DFT results

- Mg3Nb6O11 in P-3m1, Re_Nb defect, 1 in 12: DD-r2SCANH theoretical largest energy gap near the Fermi level 1.229 eV, theoretical energy gap between occupied and unoccupied states 1.229 eV
- Ca2Ga3Ir4Sn in P-4m2, neutral Ca_Ga defect (4-fold site), 30-atom cell, from the pure elements: SevenNet-0 (machine-learned potential) formation enthalpy -0.2 eV
- CLa6N2O3 in C2/m: r2SCAN+D3(BJ) electronic density of states near the Fermi level (within about 0.4 eV) 0.244 states/eV per atom
- Ge3Mo12Pt in Pmmm, Ga_Ge defect (site 2 of 2), 1 in 6: PBEsol electronic density of states near the Fermi level (within about 0.4 eV) 0.531 states/eV per atom